Simulation summary

Task: estimate the hybrid DFT (HSE06) result for neutral H in an interstitial position (H_i) in Ge2O5Sr [P-1] (relative to the pure elements, supercell of 48 atoms) (remark: doubtful: it includes the strain energy of another functional's geometry).
Answer: E_f 1.91 eV

Q: What does DFT (r2SCAN) give for Cl replacing Te (ClTe) in chalcopyrite AgAlTe2 (substitution level 1/16)?
A: The a-axis lattice constant is 6.378 Å, the c is 12.15 Å, the average nearest-neighbor distance at the 4-coordinate dopant site is 2.920 Å and the relative change in mean atomic volume is 0.470 %.

Task: estimate the DFT (r2SCAN) result for a neutral Pb vacancy (site 1 of 2) in Pb2CdSnTe4 [R3m] (32-atom cell, from the pure elements).
Answer: E_f 1.50 eV

Task: estimate the hybrid DFT (HSE06) result for Ni substituting for Cu in YCu3Se3 [R-3] (1 in 12) (remark: doubtful: a hybrid seldom loses a moment, so this one has probably kept a false state from its start).
Answer: calculated maximum bandgap in the neighbourhood of the Fermi energy 1.493 eV, calculated energy of the lowest unoccupied state relative to the highest occupied state 0.000 eV, net spin magnetisation per cell 0.000 Bohr magnetons and largest atomic spin magnetic moment 0.000 Bohr magnetons
As measured, undoped YCu3Se3 (trigonal, P-3) has a band gap of 0.88 eV (thermal gap from conductivity).